Simulation summary

- Zr8CN2(001) surface in C2/m, no. 12, film 9.7 angstroms in thickness: SOGGA E_vac − E_F 3.98 eV
- Y2TaNbN4O2 in Pm, no. 6: HSE12+SOC calculated band gap 3.75 eV